Simulation summary

Crystal & Symmetry & Case & Theory & Remark & 600 K Seebeck coefficient when doped to 1e+18 carriers per cubic centimeter [uV/K] & 600 K Seebeck coefficient when doped to 1e+19 carriers per cubic centimeter [uV/K] & 600 K Seebeck coefficient when doped to 1e+20 carriers per cubic centimeter [uV/K] & 600 K Seebeck coefficient when doped to 1e+21 carriers per cubic centimeter [uV/K] \\
\hline
Cr3Nb3C & Fd-3m & n-type conduction & r2SCAN with spin–orbit coupling & The undoped crystal's own electrons and holes change the coefficient by 10 μV/K or more up to 10²¹ per cm³ at 300 K, up to 10²¹ at 600 K and up to 10²¹ at 900 K, and the second set's often at heavier doping and lower temperature too. Those values hang on the overlap, and on giving electrons and holes the same relaxation time. r2SCAN can close a real gap. HSE06 gives these bands no gap & -17 & -17 & -19 & -37 \\
AlIn2P3 & I-4m2 & n-type conduction & r2SCAN with spin–orbit coupling & - & -475 & -300 & -175 & -87 \\